First-principles data

With r2SCAN+rVV10, we obtain for Bi2SnS5 [P21/m] a crystal density of 5.84 g/cc, a decomposition energy (negative if stable) of 23 meV/atom and an atomization energy per atom of 3.45 eV per atom.

Calculations on BaSc2O4 [C2/c] with r2SCAN yield a crystal density of 4.94 g/cc, a decomposition energy (negative if stable) of -1 meV/atom and an atomization energy per atom of 6.65 eV per atom.

Calculations on MgRu [P4/mmm] with r2SCAN yield a crystal density of 6.63 g/cc, a decomposition energy (negative if stable) of 279 meV/atom, an atomization energy per atom of 3.84 eV per atom and a density of states at the Fermi level of 0.62 per eV per atom.

With r2SCAN, we obtain for Sc4MoN4 [P4/nmm] a crystal density of 5.16 g/cc, a decomposition energy (negative if stable) of 22 meV/atom, an atomization energy per atom of 6.46 eV per atom and a density of states at the Fermi level of 0.15 per eV per atom.

With r2SCAN+rVV10, we obtain for (AsF3)(BF3) [P-1] a crystal density of 2.90 g/cc and an atomization energy per atom of 4.47 eV per atom.

With r2SCAN, we obtain for Tl4TiO4 [P-1] a crystal density of 7.18 g/cc, a decomposition energy (negative if stable) of 46 meV/atom and an atomization energy per atom of 4.27 eV per atom.

Calculations on Li3Sc5Ga3H5 [Imm2] with r2SCAN yield a crystal density of 3.39 g/cc, a decomposition energy (negative if stable) of 52 meV/atom, an atomization energy per atom of 3.37 eV per atom and a density of states at the Fermi level of 0.30 per eV per atom.

Calculations on CuMgFeO3 [P4/nmm] with r2SCAN+U yield a crystal density of 5.49 g/cc, a decomposition energy (negative if stable) of 180 meV/atom and a density of states at the Fermi level of 0.42 per eV per atom.

With r2SCAN, we obtain for AgNbO2(O2) [Pc] a crystal density of 5.96 g/cc, a decomposition energy (negative if stable) of 195 meV/atom and an atomization energy per atom of 5.00 eV per atom.

Calculations on Ga2RuO5 [P2/m] with r2SCAN yield a crystal density of 6.15 g/cc, a decomposition energy (negative if stable) of 46 meV/atom and an atomization energy per atom of 4.98 eV per atom.

With r2SCAN, we obtain for LuOsPd [P-1] a crystal density of 14.70 g/cc, a decomposition energy (negative if stable) of 89 meV/atom, an atomization energy per atom of 6.11 eV per atom and a density of states at the Fermi level of 0.55 per eV per atom.

Calculations on Nb8Fe15Ru [R-3m] with r2SCAN yield a crystal density of 8.42 g/cc, a decomposition energy (negative if stable) of 27 meV/atom, an atomization energy per atom of 5.36 eV per atom and a density of states at the Fermi level of 1.01 per eV per atom.